DFT results

crystal & symmetry & case & theory & ionisation energy [eV] \\
\hline
(001)-oriented NaAg$_{2}$Cl$_{3}$ surface & I4/mmm, No. 139 & 16.4-Å-thick slab & r²SCAN-L & 5.70 \\
(11$\bar{2}$0)-oriented hexagonal La$_{2}$O$_{2}$S surface & P$\bar{3}$m1, No. 164 & 8.0-Å-thick slab & LDA & 4.33 \\
(11$\bar{2}$0)-oriented SrNiH$_{6}$ surface & R$\bar{3}$m, No. 166 & 9.3-Å-thick slab & r²SCAN & 5.89 \\
GaNbO4 & I41md & (110) surface, 4.6 Å film & r²SCAN & 8.23 \\
(11$\bar{2}$0)-oriented RaO surface & P6$_{3}$/mmc, No. 194 & 15.5-Å-thick slab & r²SCAN & 2.07 \\
(100)-oriented Cd$_{4}$ZnTe$_{5}$ surface & I$\bar{4}$, No. 82 & 10.1-Å-thick slab & N12-SX & 5.40 \\
(11$\bar{2}$0)-oriented MgPb$_{3}$S$_{4}$ surface & R$\bar{3}$m, No. 166 & 8.1-Å-thick slab & HSE & 5.25 \\
(001)-oriented Sr$_{5}$Sn$_{2}$ surface & C2/c, No. 15 & 4.2-Å-thick slab & GGA-PBEsol & 2.51 \\
(110)-oriented elpasolite Rb$_{2}$NaCrF$_{6}$ surface & - & 11.9-Å-thick slab & GGA-PBEsol & 4.33 \\
(11$\bar{2}$0)-oriented CdZn$_{2}$S$_{2}$Te surface & P3m1, No. 156 & 6.1-Å-thick slab & HSE & 6.10 \\
(100)-oriented In$_{3}$Ga$_{2}$As$_{3}$Sb$_{2}$ surface & Imm2, No. 44 & 8.6-Å-thick slab & HISS & 5.16 \\
(11$\bar{2}$0)-oriented Al$_{4}$PAsSb$_{2}$ surface & P3m1, No. 156 & 6.2-Å-thick slab & EV93 & 4.87 \\
(001)-oriented pyrite NaO$_{2}$ surface & - & 10.9-Å-thick slab & MGGAC & 4.52 \\
(10$\bar{1}$0)-oriented SnSiGe$_{2}$ surface & P$\bar{3}$m1, No. 164 & H-passivated thin film, t = 14.3 Å & r²SCAN+SOC & 4.37 \\
(11$\bar{2}$0)-oriented SrVZnF$_{6}$ surface & P312, No. 149 & 8.1-Å-thick slab & vdW-DF-cx & 3.08 \\
Zn2Ge3O8 & C2/m & (100) surface, 14.4 Å film & GGA-PBEsol & 6.55 \\